{"formula": "Ca3ZrSi2O9", "sg": "P21/c", "case": "Co on Zr's site, in the growth that favours it most", "xc": "r²SCAN with HSE06 band edges", "formation energy ΔEf with the Fermi level at the center of the bandgap [eV]": 0.83}
{"formula": "Hf3ZrO8", "sg": "P-1, #2", "case": "Mn replacing Hf, 2i site at (0.22, 0.21, 0.98), under the growth conditions most favorable for the defect", "xc": "r²SCAN with HSE06 band edges", "remark": "further charges may be stable", "formation energy ΔEf with the Fermi level at the center of the bandgap [eV]": 0.89}
{"formula": "Mg2TeSe", "sg": "P3m1, #156", "case": "Mn replacing Mg, 1b site at fractional coordinates 1/3, 2/3, 0.46, optimal growth conditions for forming this defect", "xc": "r²SCAN+rVV10 with HSE06 band edges", "formation energy ΔEf with the Fermi level at the center of the bandgap [eV]": 0.10}
{"formula": "alpha-V2O5", "sg": "Pmmn", "case": "interstitial V, in the growth that favours it most", "xc": "r²SCAN+rVV10 with HSE06 band edges", "formation energy ΔEf with the Fermi level at the center of the bandgap [eV]": -0.16}
{"formula": "Y2ScInS6", "sg": "R3, #146", "case": "Mn replacing Sc, at the chemical potential limit most favorable to the defect", "xc": "r²SCAN with HSE06 band edges", "formation energy ΔEf with the Fermi level at the center of the bandgap [eV]": 0.49}
{"formula": "PdSe2O5", "sg": "C2/c, #15", "case": "Mn replacing Pd, in equilibrium with the host's decomposition products", "xc": "r²SCAN+rVV10 with HSE06 band edges", "formation energy ΔEf with the Fermi level at the center of the bandgap [eV]": 1.42}
{"formula": "Ba4Hf3O10", "sg": "I4/mmm", "case": "interstitial O, in the growth that favours it most", "xc": "r²SCAN with HSE06 band edges", "formation energy ΔEf with the Fermi level at the center of the bandgap [eV]": 1.10}
{"formula": "MgAu2F8", "sg": "P21/c, #14", "case": "Li replacing Mg, at the chemical potential limit most favorable to the defect", "xc": "r²SCAN with HSE06 band edges", "remark": "further charges may be stable", "formation energy ΔEf with the Fermi level at the center of the bandgap [eV]": 0.44}
{"formula": "Ba2Y(CO3)2F3", "sg": "Pbcn, #60", "case": "S replacing F, Wyckoff position 8d at (0.09, 0.15, 0.58), chemical potential limit that minimizes the defect formation energy", "xc": "r²SCAN with HSE06 band edges", "remark": "further charges may be stable", "formation energy ΔEf with the Fermi level at the center of the bandgap [eV]": 1.29}
{"formula": "cubic Hf3N4", "case": "vanadium replacing Hf, in equilibrium with the host's decomposition products", "xc": "r²SCAN with HSE06 band edges", "formation energy ΔEf with the Fermi level at the center of the bandgap [eV]": 1.39}
{"formula": "SrMgSbF", "sg": "P4/nmm, #129", "case": "Al replacing Mg, at the chemical potential limit most favorable to the defect", "xc": "r²SCAN with HSE06 band edges", "formation energy ΔEf with the Fermi level at the center of the bandgap [eV]": -0.05}
{"formula": "As2TeSe2", "sg": "C2/m, #12", "case": "F replacing Se, 4i site at (0.14, 0, 0.97), under the growth conditions most favorable for the defect", "xc": "r²SCAN+rVV10 with HSE06 band edges", "formation energy ΔEf with the Fermi level at the center of the bandgap [eV]": 0.83}